DFT results

* Sr3VN3 (Cmcm): r2SCAN rms vibrational amplitude of strontium along a single axis at T = 298 K 0.091 Å, rms vibrational amplitude of vanadium along a single axis at T = 298 K 0.072 Å, rms vibrational amplitude of nitrogen along a single axis at T = 298 K 0.097 Å